Simulation summary

| compound | symmetry | system | method | mean atomic volume [Å^3/atom] |
|---|---|---|---|---|
| VFeF6 | R-3 | -2% biaxial strain in the (0001) plane | hybrid DFT (HSE06) | 13.0 |